DFT results

compound, case, functional, result
NbSSe, "atomically thin sheet, two layers, turned 180°, Se over a hollow", DFT (LDA), density of states within about 0.2 eV of the Fermi level 0.855 states/eV per atom; binding energy of the two layers 0.340 J/m²
FeI2, "sheet, two layers, parallel, I over a deeper I", DFT-PBE, density of states within about 0.2 eV of the Fermi level 1.322 states/eV per atom; spin polarisation near the Fermi level -99.99 %; largest spin moment on one atom 3.286 μB
PbGeSe2Te, "atomically thin sheet, two layers, turned 180°, Se over Te", DFT (LDA), density of states within about 0.2 eV of the Fermi level 0.740 states/eV per atom
InAuSe2, "atomically thin sheet, two layers, turned 180°, Au over In", PBE+D3(BJ), density of states within about 0.2 eV of the Fermi level 0.139 states/eV per atom; binding energy of the two layers 0.373 J/m²